At the r2SCAN on HSE06 geometries level, Ag on Si's site in zinc-blende SiGe (F-43m) (an ordered alloy, charge +1, spin 1, about Cs symmetry, nucleus: Ag with 4 Ge at 2.52 to 2.58 Å, part of the defect, 2.52 Å from the atom with the most spin) shows a spin-up minus spin-down electron count in the atom's Voronoi cell of 0.264 electrons.
At the DD-PBE0 on HSE06 geometries level, the Ga-Ga pair (GaAl–GaAl) in α-Al$_2$O$_3$ (R$\bar{3}$c) (spin-1/2 center with charge +1 and roughly C1 symmetry) shows a combined contribution of all aluminum atoms to the net spin magnetisation of -0.02 electrons, a combined contribution of all gallium atoms to the net spin magnetisation of 0.00 electrons and a combined contribution of all oxygen atoms to the net spin magnetisation of 1.02 electrons.
At the DD-RSH-CAM level, interstitial B in monoclinic ZrO2 (P21/c) shows a nearest-neighbor B-O distance (charge state -3) of 1.53 Å.
At the LAK on r2SCAN geometries level, an H atom (of a hydroxyl; nearest O at 0.968 and 2.17 Å; its O has Zn at 2.10 Å (which has 5 O), In at 2.21 Å (4 O), In at 2.30 Å (6 O)) at interstitial H (charge -1; as a hydroxyl; nearest metals Zn at 2.4 Å, Zn at 2.7 Å, In at 2.7 Å, In at 2.9 Å and In at 2.9 Å) in amorphous 3:1:1 indium-gallium-zinc oxide (remark: such values missed their lab check, which had only other elements; a learned potential made the glass; metals trap two of the electrons, and in HSE06 such forms are almost never as stable as charge +1; includes a lasting rearrangement of the glass) shows a ²H C_Q of 0.291 MHz and an electric-field-gradient (EFG) asymmetry η of 0.01.
At the PBEsol level, the band of the skeletal bend at CH bonded to two C and Ru (the lower in wavenumber of 2 such; 3 modes per cell) at the reacting site after the step Ru(EtCp)2 → C14H17Ru* + H* (Ru(EtCp)2 dissociates at a C-H bond of an ethyl's CH3) on clean (111) surface of iridium (supercell cross-section 1.0 nm²) (remark: such values missed their lab check in r2SCAN+rVV10; the product may have lower forms) shows an ω$_{harm}$ (intensity-weighted mean) of 582 1/cm.
According to LAK on r2SCAN geometries, BP (F-43m) with 6.25% of the B atoms replaced by Si (2.7×10²¹ cm⁻³) (periodic neutral impurities, r2SCAN lattice of the undoped host, spin-orbit coupling neglected) (remark: not checked against measurements) has an Ω$_{cell}$ × rms electron–dopant matrix element M$_{kk}$′ for k and k′ 1.39 Å⁻¹ apart at 0.10 eV from the band edge of 36 eV Å³.
According to r2SCAN ΔSCF on HSE06 geometries, an added S atom (bonded to 3 Ga at 2.23 to 2.26 Å; 0.6 Å into the GaN from the interface at the N face (000-1) of GaN) at an N dangling bond (backed by three Ga) with S in place of the N (charge +1; spin moment 1 μB; 0.6 Å into the GaN from the interface at the N face (000-1) of GaN) in a stack of Al$_2$SiO$_5$ film on the GaN(0001) substrate (remark: atoms' shifts narrowly missed their lab check; one small model of the interface; the mean of any spin-split line; its carriers may lie in a trap of the stack's own) has a S 2p3/2 core-level energy below the GaN valence band maximum, with one-point calibration to experiment of 160.93 eV.
According to HSE06, oxygen vacancy near the a-La$_2$O$_3$/a-SiO$_2$ interface (distance to interface 1 = 6.1 Å, in a-La$_2$O$_3$, La coordination number 4) (remark: one site in one model; the glass itself may hold the carrier; includes a wider rearrangement of the stack; not converged with the cell's size; this method missed its lab check; includes rebonding) has a vertical defect level above the valence band edge of amorphous La$_2$O$_3$, charge state +1 to 0 of 4.62 eV, a Franck-Condon relaxation energy in charge state 0 after the vertical transition from +1 of 0.68 eV, a vertical defect level above the valence band edge of amorphous La$_2$O$_3$, charge state 0 to +1 of 3.10 eV, a Franck-Condon relaxation energy in charge state +1 after the vertical transition from 0 of 0.84 eV and a mass-weighted distortion ΔQ (+1/0) of 18.8 amu^½ Å.
According to r2SCAN+rVV10//rev-vdW-DF2, the reaction 5 MoH2Cp2(g) + 3 SiH3N(CH3)2(g) → Mo5Si3(s) + 10 CpH(g) + 3 CH3NCH2(g) + 6 H2(g) (remark: this method missed its lab check, putting depositions too far uphill) has a ZPE-uncorrected reaction energy (electronic energies only) of 2.83 eV, a reaction free energy ΔG(T = 200 °C, p$_i$ = 1 bar for each gas) of -5.25 eV, a reaction free energy ΔG(T = 300 °C, p$_i$ = 1 bar for each gas) of -6.86 eV and a reaction free energy ΔG(T = 400 °C, p$_i$ = 1 bar for each gas) of -8.44 eV.
At the HSE06 ΔSCF on r2SCAN+rVV10 geometries level, a Ga atom (in C2H6Ga; bonded to 2 C, and to 2 O of the surface) of the adsorbed product of the step O-H* + GaMe3 → O-GaMe2* + CH4 on hydroxylated anatase TiO$_2$(001) surface (4.7 terminal OH/nm²) (0.78 nm⁻² coverage) (remark: its lab check passed, but had no case like this; the real surface's full reconstruction is left out; its calibration, in a metal, may not carry over; the product may have lower forms) shows a Ga 2p3/2 binding energy (referenced to the vacuum level of the adsorbate-free surface, calibrated to one measured line) of 1122.31 eV.
According to PBEsol on r2SCAN geometries, an additional antimony atom in the amorphous AlN matrix (defect charge +1, E$_F$ at mid-gap, mean over cells (lowest-energy site in each)) (remark: not checked against measurements; a learned potential made the glass; the glass settled further in some cells) has a dissolution energy relative to bulk Sb of 1.95 eV and a formation energy with μ_Sb set to the energy of an isolated Sb atom of -1.15 eV.
At the LAK on r2SCAN geometries level, a Zn atom (bonded to 4 O; 3.43 Å from the defect) at interstitial H (charge -1; as a hydroxyl; nearest metals Zn at 2.3 Å, In at 2.5 Å, Zn at 2.6 Å, In at 2.8 Å and In at 2.8 Å) in amorphous 2:1:3 indium-gallium-zinc oxide (remark: such values missed their lab check; a learned potential made the glass; it may ionize in a larger cell; metals trap two of the electrons, and in HSE06 such forms are almost never as stable as charge +1) shows a nuclear quadrupole coupling constant C_Q of ⁶⁷Zn of 12.7 MHz.
At the r2SCAN level, In_Si near the a-SiO$_2$/a-InGaZnO$_4$ interface (distance to interface 2 = 0.9 Å, in a-SiO$_2$, O coordination number 4) (remark: one site in one model; includes a wider rearrangement of the stack; involves a charge at which the stack's own anions bond to each other; not converged with the cell's size; the same calculation in HSE06 missed its lab check) shows an effective correlation energy U (negative for negative-U behavior), charge state 0 of 1.05 eV.
At the transition-state theory with Eckart tunneling on ωB97M-V//ωB97X-D3(BJ) level, the gas-phase reaction between Pt(CH$_3$)$_2$(CO)$_2$ and CH$_3$ yielding Pt(CH$_2$)(CH$_3$)(CO)$_2$ and CH$_4$ by abstraction (remark: not checked against measurements) shows a common logarithm of the limiting high-pressure reaction probability per collision at 100 °C of -9.8, a common logarithm of the limiting high-pressure reaction probability per collision at 200 °C of -8.8, a common logarithm of the limiting high-pressure reaction probability per collision at 300 °C of -8.0 and a common logarithm of the limiting high-pressure reaction probability per collision at 400 °C of -7.4.
At the ωB97X-D3(BJ) level, the initial complex formed between Ti(OH)$_3$Br and H$_2$O in the gas phase before protolytic cleavage to Ti(OH)$_4$ and HBr (in the singlet electronic state) shows a relative entropy at 298 K and 1 bar (vs. separated reactants) of -142.5 J/(mol K) and an overall charge on the first reactant's atoms by Hirshfeld (stockholder) partitioning of -0.15 e.
According to HSE06//r2SCAN+rVV10, Si(111), with one F on each top Si atom, after adsorbing 10.4 F per nm² (1.15 nm² cell) (remark: a rebuilt layer, which a real surface needn't reach; r2SCAN+rVV10 missed its lab check on level shifts) has a vacuum-level shift ΔE$_{vac}$ from the unmodified surface, with the slab-interior potential as reference of -0.32 eV.
At the HSE06 level, Cu on In's site with added H near the interface of amorphous HfO2 on amorphous In2O3 (3.2 Å into the amorphous In2O3 from interface 1) (remark: one site in one model) shows a M$_{tot}$ (spin) for charge state +4 of 1 μB and a Hirshfeld spin on the main spin-bearing atom, O, q = +4 of 0.49 μB.
At the PBEsol with a finer k-mesh on r2SCAN+rVV10 geometries level, the RuAl(110)/w-AlN(0001)/RuAl(110) heterostructure under short-circuit boundary conditions (8 cation planes thick, CsCl-type RuAl strained to fit the film, abrupt single-domain model, polarized from bottom to top, with one N moved from the film's outermost layer into the electrode at the top interface, one per 83 Å², neutral cell) (remark: not checked against measurements; the electrode is strained by up to 6.2%; an electrode reconstructed) shows an energy to transfer that N atom into the electrode of 2.40 eV.
According to B2GP-PLYP-D3(BJ)//ωB97X-D3(BJ), the gas-phase dissociation ScCl2(OtBu) → ScCl2 + OtBu (remark: not checked against measurements) has a BDE(0 K) of 5.47 eV.
At the r2SCAN level, a Zn atom (bonded to 4 O; 3.24 Å from the defect) at an O vacancy holding one H (charge -1; as H on metal; the missing O was bonded to 4 Zn; nearest metals Zn at 1.7 Å, Zn at 1.8 Å, Zn at 2.3 Å, Zn at 3.2 Å and Zn at 3.4 Å) in amorphous oxide of In and Zn in the atomic ratio 1:2 (remark: such values missed their lab check; a learned potential made the glass; it may ionize in a larger cell; metals trap two of the electrons, and in HSE06 such forms are almost never as stable as charge +1; includes a lasting rearrangement of the glass) shows a nuclear quadrupole coupling constant C_Q of ⁶⁷Zn of 6.4 MHz and an electric-field-gradient (EFG) asymmetry η of 0.78.
According to r2SCAN, an ordered alloy with Ca on 1 of 16 Cu sites in Cu (Fm$\bar{3}$m) (Cu$_{15}$Ca (neutral, Im-3m), loaded in tension along [110] with the transverse and shear stresses relaxed) has a transverse strain perpendicular to the loading direction and to [001] at 7.5% tensile strain of 1.7 % and a transverse strain perpendicular to the loading direction and to [001] at 10% tensile strain of 2.9 %.
According to PBE0-D3(BJ)//ωB97X-D3(BJ), an intermediate of the gas-phase ligand exchange TaH3Cp2 + AlH3 → TaH4Cp + AlH2Cp (S = 0, new bonds formed and old bonds not yet broken) (remark: not checked against measurements) has an enthalpy relative to the separated reactants at 298 K of -14.9 kJ mol⁻¹.
According to ωB97M-V//ωB97X-D3(BJ), the gas-phase oxygen transfer Rh(MeCp) + N2O → RhO(MeCp) + N2 (remark: this method missed its lab check on activation energies; a far lower saddle may exist) has an enthalpy barrier at 298 K with respect to the free reactants on the triplet potential energy surface of -38.6 kJ mol⁻¹.
According to HSE06, the Be-C pair (BeB–CN) in h-BN (P6$_3$/mmc) (at the measured lattice, charge 0, spin 1, about C2v symmetry, nucleus: N with 3 B at 1.44 to 1.46 Å, 2.4 Å from the atom with the most spin, mean of 2 alike) (remark: the ground state is unsure) has a smallest-magnitude principal value of the ¹⁴N hyperfine tensor of 4.66 MHz, a ¹⁴N A-tensor eigenvalue of intermediate magnitude of 7.37 MHz, an A(¹⁴N) principal value (largest in magnitude) of 9.06 MHz and a core-polarization contribution to the ¹⁴N isotropic hyperfine coupling constant of -2.06 MHz.
According to ωB97X-D3(BJ), the transition state of the gas-phase silylation VCl4 + Si2Cl6 → V(SiCl3)Cl3 + SiCl4 (doublet path) has an interatomic distance R(V-Cl) of the cleaving bond of 2.39 Å, a breaking-bond V-Cl MBO of 0.62, a silicon–silicon separation in the breaking bond of 2.67 Å, a Mayer bond order (MBO) of the Si–Si bond being broken of 0.45, a length of the forming V–Si bond of 2.75 Å and a MBO(V···Si) for the bond being formed of 0.45.
According to PBEsol on HSE06 geometries, the As-vacancy pair (AsGa–VGa) in GaAs (charge -2, spin 1/2, about Cs symmetry, nucleus: As with 3 Ga at 2.46 Å and 1 As at 2.58 Å, with the most spin) has a quadrupole coupling constant e²qQ/h of ⁷⁵As of 81.7 MHz and a spin-up minus spin-down electron count in the atom's Voronoi cell of 0.140 electrons.
According to HSE06 ΔSCF on r2SCAN+rVV10 geometries, an N atom (in C6H20N4Ta; bonded to 2 C and Ta; one of 3 alike) of the adsorbed product of the step N-Ta(NMe2)4* + NH3 → N-Ta(NH2)(NMe2)3* + HNMe2 (earlier: Ta(NMe2)5 binds at N-H and loses NMe2 as HNMe2) on β-Si$_3$N$_4$ (0001) facet functionalized with NH$_2$ at 6.0/nm² and NH at 6.0/nm² (0.67 nm⁻² coverage) (remark: not checked against measurements; the product may have lower forms) has a N 1s core-level shift vs. N bonded to 2 C and Ta in gas-phase Ta(NMe2)5, averaged over 5 such atoms of -0.94 eV.
At the DD-r2SCAN level, the S-S pair (SGe–SGe) in Ge (lowest-energy structure taken separately for each charge) shows a relaxation volume in charge state +2 with the Fermi level at the valence band maximum of 5.6 Å^3, a relaxation volume (charge state +2, electron reservoir at the CBM) of 21.1 Å^3, a formation energy shift per percent of tensile biaxial (001) strain, q = +2, at E$_F$ = E$_V$ of -33 meV/%, a lowest slope of formation energy vs. tensile strain among defect orientations, uniaxial stress along [110], charge +2, Fermi level at the valence band maximum of -77 meV/% and a maximum strain derivative of the defect formation energy over orientations, uniaxial tension along [110], charge state +2, Fermi level at the VBM of 45 meV/%.
At the r2SCAN + T-matrix and Boltzmann transport level, Ce on the Ga site (CeGa) in β-Ga$_2$O$_3$ (q = +1 defect on the Ga(oct) site, excl. free-carrier scattering, directional avg.) (remark: this method missed its lab check on dopants that give free carriers; the defect's scattering is probably a little low) shows a lattice thermal conductivity κ$_L$ (300 K, 1e17 defects/cm³) of 18.7 W/m·K, a lattice thermal conductivity at 300 K for a defect concentration of 1 × 10¹⁸ cm⁻³ of 18.6 W/m·K, a phononic thermal conductivity at 300 K with 1 × 10¹⁹ defects per cubic centimetre of 17.5 W/m·K, a lattice thermal conductivity at 300 K for a defect concentration of 1 × 10²⁰ cm⁻³ of 13.0 W/m·K and a lattice part of the thermal conductivity at 300 K with 1 × 10²¹ defects per cm³ of 6.36 W/m·K.
At the ωB97X-D3(BJ) level, the product complex of the gas-phase protolysis NiCp2 + HBr → NiCpBr + CpH (on the triplet surface) shows a r_H–C (bond formed during the reaction) of 1.10 Å and a MBO(H–C) for the bond formed during the reaction of 0.91.
At the PBEsol (partly with r2SCAN force constants) + T-matrix and Boltzmann transport level, Sc on the Ga site (ScGa) in rhombohedral ZnInGaO$_4$ (R3m) (chemically ordered cell with 1 × 10²⁰ neutral defects per cm³, at 300 K within the relaxation time approximation) (remark: the same calculation in r2SCAN missed its lab check; the real, disordered material conducts heat much less well) shows a phonon mean free path (MFP) at which cumulative κ reaches 50% of the total of 150 nm.
At the HSE06 on r2SCAN geometries level, an O atom (bonded to 1 In, 1 Ga and 1 Zn; 2.84 Å from the defect) at an O vacancy holding one H (charge -1; as H on metal; the missing O was bonded to 2 Ga and 1 Zn; nearest metals Ga at 1.5 Å, Ga at 1.7 Å, Zn at 2.3 Å, Ga at 3.2 Å and Ga at 3.3 Å) in amorphous In-Ga-Zn oxide (In:Ga:Zn = 1:3:2) (remark: such values missed their lab check; a learned potential made the glass; metals trap two of the electrons, and in HSE06 such forms are almost never as stable as charge +1) shows a C_Q (e²qQ/h) of ¹⁷O of 5.62 MHz.